Calculated properties

Q: What does r²SCAN+rVV10 give for HgGeMoBr6 (P-1)?
A: The V/N is 31.8 Å³ per atom.